Formula, Case, Functional, Remark, "Baseline mean ICOHP per surviving Cu–Cu back bond, prior to modification, surface Cu that goes on to bond 1 added F [eV]", "Mean ICOHP of the intact Cu–Cu back bonds after modification, for surface Cu bonded to 1 added F [eV]"
Cu(110) + 2.8 F/nm² (adsorbed on the bare surface), surface area of 0.72 nm² per cell, r2SCAN+rVV10, from a provisional projection, -0.93, -0.83